formula; case; method; remark; result
gas-phase dissociative electron attachment e⁻ + TeHPh → TeH⁻ + Ph; -; PBE0-D3(BJ)//ωB97X-D3(BJ); not checked against measurements; thermochemical onset at 0 K 0.65 eV
ZnO (space group P63mc) doped with 1.2×10²¹ cm⁻³ Al (2.78% of the Zn sublattice); periodic array of neutral dopants, at the undoped r2SCAN lattice, no spin-orbit coupling; LAK on r2SCAN geometries; the same calculation in HSE06 missed its lab check; computed ΔE_g on doping (host-like band edges) -0.006 eV
polar orthorhombic (Pca21) HfO2 with Ca on 6.25% of the cation sites and Mo on 6.25% of the cation sites; stress-free, one quasi-random Hf28Ca2Mo2O64 cell; HSE06 on r2SCAN+rVV10 geometries; not checked against measurements; computed energy band gap (counting any defect levels) 3.13 eV
freestanding Hf0.5Zr0.5O2 membrane with (-101) faces and 8 cation layers, derived from the monoclinic P21/c polymorph; Hf and Zr in alternate planes, with 3 × (O replaced by NH) on each face per 35 Å² cell; PBEsol on r2SCAN+rVV10 geometries; not checked against measurements; "surface energy (mean of both faces, relative to the crystal and free NH3 and H2O at 0 K) 2.63 J m-2; E − E_ref (ref.: bulk monoclinic P21/c with isolated NH3 and H2O at 0 K) 720.4 meV per cation; substitution energy relative to the clean slab, per O replaced by NH, with NH3 as reactant and H2O as by-product (negative if exothermic) 0.898 eV"
amorphous Ga2O3; "Ga atom (neighbours O at 1.86, 1.86, 1.89 and 1.90 Å; nearest metal Ga at 2.90 Å; 2.35 Å from the defect) at interstitial H (charge 0; as a hydroxyl; nearest metals Ga at 2.4 Å, Ga at 2.6 Å, Ga at 2.6 Å, Ga at 3.2 Å and Ga at 3.2 Å)"; HSE06 on r2SCAN geometries; "a learned potential made the glass; this form is never the stable one in HSE06"; "s-projected atomic spin population (PAW sphere) 0.003 electrons; p component of the local spin magnetization in the PAW sphere -0.001 electrons; d component of the site-projected spin magnetisation (PAW sphere) 0.001 electrons"
the gas-phase reaction HCl + SiH(OSiH3)3 → H2 + SiCl(OSiH3)3; "second reactant: a molecular model of a hydride; surface modeled: silica"; r2SCAN-D4//ωB97X-D3(BJ); not checked against measurements; Δ‡H at 298 K (singlet PES, referenced to separated reactants) 111.6 kJ/mol
hydrogen-covered (000-1) face of 4H-SiC with bilayer-high surface steps; reaction H* + H* → H2(g) (recombinative desorption) at an atom of a step's edge and a top atom bonded to it (Si-H and C-H), 2.62 nm² cell; RPBE//r2SCAN+rVV10; not checked against measurements; "ΔE to the non-interacting products (reaction energy) 2.53 eV; surface reaction energy excluding product desorption 2.58 eV; energy cost of desorbing the gaseous product from the surface -0.05 eV"
monoclinic hafnium oxide; H_i–F_i pair, net spin 1 μB at charge +1 and 0 μB at charge 0; DD-r2SCAN; "the host also self-traps holes; such values missed their lab check"; E_opt (vertical), hole photoionization to the valence band from charge +1 3.16 eV